As2 In4 P1 Sb1 [Pmm2]
functional: r2SCAN meta-GGA
lowest optical phonon at the zone centre (negative if imaginary): 43.54 cm⁻¹
mean lattice thermal conductivity at 300 K with a single isotope of each element: 13.97 W/(m K)

As4Se3 [R-3m]
functional: vdW-DF-cx
lowest optical phonon at the zone centre (negative if imaginary): 34.78 cm⁻¹

Lu2 N1 [I4_1/amd]
functional: PET-OMat-S (machine-learned potential)
lowest optical phonon at the zone centre (negative if imaginary): 86.46 cm⁻¹

Fr2AgAsCl6 [Fm-3m]
functional: GGA-PBEsol
lowest optical phonon at the zone centre (negative if imaginary): 39.83 cm⁻¹
mean electronic relative permittivity: 5.392
long-wavelength refractive index (mean over directions): 2.322
birefringence (extraordinary less ordinary index): 0.000

Ca2RuRhGe2 [P-4m2]
functional: GGA-PBEsol
lowest optical phonon at the zone centre (negative if imaginary): 136.7 cm⁻¹
resistivity from phonons at 300 K (in the basal plane): 38.50 μΩ cm
resistivity from phonons at 300 K (along c): 58.20 μΩ cm
electron-phonon coupling constant λ: 0.262
electrons' mean free path at 300 K: 5.173 nm

L10 AuCu [P4/mmm], -1.6% uniaxial strain along [001]
functional: GGA-PBEsol
lowest optical phonon at the zone centre (negative if imaginary): 148.8 cm⁻¹

scheelite-type LuVO4 [I4_1/a], at 5 GPa
functional: HSE12s
lowest optical phonon at the zone centre (negative if imaginary): 121.1 cm⁻¹

Hf1 S2 Te2 V1 [P-6m2]
functional: rVV10
lowest optical phonon at the zone centre (negative if imaginary): 20.91 cm⁻¹